Calculated properties

According to LDA, a neutral Se monovacancy (next to 2 Ti and 1 Zr) in ordered Zr0.5Ti0.5Se2 (space group No. 10) (referenced to the elemental phases, 24 atoms per supercell, biaxial ε∥ = +2.4% in (100)) (remark: doubtful: it includes the strain energy of another functional's geometry) has a defect formation energy of 2.11 eV.
At the r2SCAN+rVV10 level, a Bi atom occupying a Sn lattice site (site 2 of 2) in TiSn3Se8 (space group No. 164) (1/9 substitution) (remark: doubtful: it includes the strain energy of another functional's geometry) shows a substitution energy of 1.10 eV.
According to PBE+D3(BJ), a two-dimensional (2D) nanosheet of ordered BiSbSe1.5Te1.5 (space group No. 6) (1-layer slab) has a mean distance to the nearest neighbour of 2.929 Å, a height between the outermost atoms of 7.404 Å, a lattice constant a of 4.170 Å and a lattice constant b of 7.232 Å.
At the PBE level, a (010) slab of ZrGeSi (space group No. 43) (6.8 Å thick layer) shows a density of states within about 0.2 eV of the Fermi level of 0.685 states/eV per atom.
According to PET-OMat-S (machine-learned potential), a Bi atom occupying a Sb lattice site in ordered Ga0.5Al0.5Sb (space group No. 115) (1/16 substitution) has a substitution energy of 0.47 eV.
According to PBE, a (110) slab of CuSn4 (space group No. 68) (8.5 Å thick layer) has a mean distance to the nearest neighbour of 2.704 Å, a distance between the film's outermost nuclei of 7.213 Å and a shortest distance between two atoms of 2.672 Å.
According to PBEsol, a neutral Al-on-Ir antisite in B2 IrAl (space group Pm-3m) (32-atom cell) (remark: doubtful) has a density of states within about 0.4 eV of the Fermi level of 0.253 states/eV per atom.
According to PBEsol0, Sc4C3 (space group No. 166) has a calculated widest gap near the Fermi level of 1.521 eV and a calculated gap between filled and empty levels of 1.521 eV.
At the PBEsol level, a (101) slab of PtAu (space group No. 123) (6.4 Å thick layer) shows a calculated band gap of 0.00 eV. As measured, bulk Au0.5Pt0.5 (alloy) has a band gap of 0 eV (metallic, no gap).
At the LDA level, a Sc atom occupying a Ti lattice site (site 1 of 2) in ordered TiSi0.75Ge0.25 (space group No. 65) (x_Sc = 25%) shows a density of states within about 0.4 eV of the Fermi level of 0.666 states/eV per atom.
According to PBEsol, NbSi3C4 (space group P3m1) has a density of states within about 0.4 eV of the Fermi level of 0.255 states/eV per atom.
At the MACE-MPA-0 (machine-learned potential) level, a neutral O monovacancy in α-quartz SiO2 (O-rich environment, 27 atoms per supercell) shows a defect formation energy of 5.94 eV.
According to RPBE, Fe2Co3NiO8 (space group R-3m) (remark: doubtful: it includes the strain energy of another functional's geometry) has an energy of formation of -0.93 eV per atom.
According to revPBE, a (001) slab of ordered Ge0.5Sn0.5O2 (space group No. 14) (10.3 Å thick layer) (remark: doubtful: it includes the strain energy of another functional's geometry) has a surface energy of 1.14 J/m².
According to MACE-MPA-0 (machine-learned potential), Pb3S2Se (space group No. 139) has a lowest optical phonon at the zone centre (negative if imaginary) of -28.40 cm⁻¹.
At the PBE+D3(BJ) level, BiAsSb6Se12 (space group Pm) shows a mean distance from Bi to its 6 nearest neighbours of 2.934 Å and a mean distance from As to its 6 nearest neighbours of 2.785 Å.